AlSc₅YN₇ (#8), neutral vacant Sc site (site 3 of 5), 42-atom cell, from the pure elements / LDA (remark: doubtful: it includes the strain energy of another functional's geometry) / formation energy: 10.12 eV
GaAu₂Sr₅ (#69), neutral vacant Sr site (9-fold site), 32-atom cell, from the pure elements / r2SCAN / formation energy: 1.42 eV
Pd3Ag5 (Cmmm), neutral Pd vacancy (next to 10 Ag and 2 Pd), 32-atom cell, Ag-rich / HSE06 (remark: doubtful: it includes the strain energy of another functional's geometry) / formation energy: 0.79 eV
OsSr₃O₆ (#2), neutral vacant O site (site 2 of 3), 30-atom cell, from the pure elements / MACE-MPA-0 (machine-learned potential) (remark: doubtful) / formation energy: 3.53 eV